orthorhombic ScZr₂Sb (Cmcm, no. 63) was studied in r2SCAN, where its bulk elastic modulus equals 86 GPa. Within HSE06, monoclinic Cu₂HgGeTe₃Se (Cm, no. 8) is found to have a calculated energy gap of 0.29 eV. Within r2SCAN, orthorhombic LuFe₁₀Si₂ (Immm, no. 71) is found to have a net magnetization of 1.85 μ_B/atom. Within r2SCAN, rhombohedral Ce₆PuO₁₂ (R-3, no. 148) is found to have a heat of formation of -3.72 eV per atom. orthorhombic Sc₁₁Ga₂₀TcO₄₈ (F222, no. 22) was studied in r²SCAN0 (remark: the magnetic order is undecided), where its net magnetization equals 0.05 μ_B/atom. Within r²SCAN+rVV10, the (001) facet of orthorhombic KBaAsO₄ (Pnma, no. 62) is found to have a surface energy γ of 0.70 J m-2. Within r²SCAN+U, β-VTeO₄ (P2₁/c, no. 14) is found to have a heat of formation of -1.83 eV per atom. hexagonal Mo₃Se₄ (P6₃/m, no. 176) was studied in r²SCAN+rVV10 (remark: the magnetic order is undecided), where its net magnetization equals 0.07 μ_B/atom.